DFT results

| formula | space group | case | functional | surface energy σ [J/m^2] |
|---|---|---|---|---|
| Mo₆W | R-3 | (11-20)-oriented surface, 5.9 Å thick | EAM (force field) | 2.40 |